DFT results

HSE06 ΔSCF on r²SCAN+rVV10 geometries gives a C atom (in a molecule with no bond to the surface; bonded to H and 2 N; C-N 1.32 to 1.34 Å) of intact adsorbed 1,2,4-triazole on α-cristobalite SiO2 (101) with a trimethylsiloxy grafting density of 2.4 nm⁻² and a surface OH density of 2.4 nm⁻² (coverage 0.61 × 10¹⁴ cm⁻²) (remark: its lab check passed, but had no case like this; one of several forms of this termination) a core-level C 1s binding energy (from the vacuum level of the adsorbate-free surface, calibrated to one measured line) of 291.81 eV.

PBEsol ΔSCF on r²SCAN+rVV10 geometries gives a C atom (bonded to 3 H and C) of intact adsorbed EtOH on bare amorphous Al2O3 (coverage 0.90 per nm²) (remark: one small patch, and a learned potential made the glass; at best metastable, as a reacted form is lower) a core-level C 1s binding energy (from the vacuum level of the adsorbate-free surface, calibrated to one measured line) of 291.16 eV.

PBEsol ΔSCF on r²SCAN+rVV10 geometries predicts that a C atom (in CH3; bonded to 3 H, and to Si of the surface) of reacted HfCp2Me2 (split into C11H13FHf (with F from the slab, with no bond to the surface) and CH3 (on Si)) on β-Si3N4(0001) with 6.0 F and 6.0 NH per nm² (coverage 0.67 per nm²) (remark: its lab check passed, but had no case like this; other products may be lower) has a core-level C 1s binding energy (from the vacuum level of the adsorbate-free surface, calibrated to one measured line) of 289.39 eV.

r²SCAN ΔSCF on r²SCAN+rVV10 geometries predicts that a C atom (bonded to 3 H and C) of intact adsorbed acetic acid on F/a-HfO2 at 6.7 F atoms nm⁻² (coverage 0.84 × 10¹⁴ cm⁻²) (remark: its lab check passed, but had no case like this; one small patch, and a learned potential made the glass; the surface is metastable, as it has a lower form; at best metastable, as a reacted form is lower; a bond of the surface opens) has a core-level C 1s binding energy (from the vacuum level of the adsorbate-free surface, calibrated to one measured line) of 291.59 eV.

r²SCAN ΔSCF on r²SCAN+rVV10 geometries predicts that a C atom (bonded to 2 H and 2 C; one of 2 alike) of intact adsorbed BuPO3H2 on Ru(0001), with a quarter layer of O in hcp hollows (2×2) (coverage 0.57 per nm²) (remark: its lab check passed, but had no case like this) has a core-level C 1s binding energy (from the Fermi level, calibrated to one measured line) of 284.38 eV.

HSE06 ΔSCF on r²SCAN+rVV10 geometries predicts that a C atom (in C5H7O2; bonded to H and 2 C) of reacted acetylacetone (enol) (split into C5H7O2 (on Zn) and H (on O)) on clean (10-10) surface of wurtzite ZnO (coverage 0.75 × 10¹⁴ cm⁻²) (remark: other products may be lower) has a core-level C 1s binding energy (from the vacuum level of the adsorbate-free surface, calibrated to one measured line) of 289.45 eV.

PBEsol ΔSCF on r²SCAN+rVV10 geometries gives a C atom (bonded to 3 H and N; C-N 1.46 Å) of intact adsorbed Sn(NMe2)4 on pristine monoclinic ZrO2(-111) (coverage 0.75 × 10¹⁴ cm⁻²) (remark: its lab check passed, but had no case like this) a core-level C 1s binding energy (from the vacuum level of the adsorbate-free surface, calibrated to one measured line) of 290.62 eV.